DFT results

trigonal AlScCO (space group P3m1, No. 156)
functional: HSE06 hybrid DFT
limited electron density-of-states effective mass (HSE06): 1.77 m₀

orthorhombic Ga5AsN6 (space group Cmc21, No. 36), carriers: electrons
functional: HSE06 hybrid DFT
limited electron density-of-states effective mass (HSE06): 0.63 m₀